At the r2SCAN level, ZrNb2W [P4/mmm] shows a ρ × λ (worst axis) of 9.77 ×10⁻¹⁶ Ω m². According to r2SCAN, InAuPd6 [No. 12] has a ρ × λ (worst axis) of 13.6 ×10⁻¹⁶ Ω m². At the r2SCAN level, Al5Ti3 [No. 123] shows a ρ × λ (worst axis) of 26.3 ×10⁻¹⁶ Ω m². According to r²SCAN+rVV10, NbAsSe3 [No. 62] has a ρ × λ (worst axis) of 314 ×10⁻¹⁶ Ω m².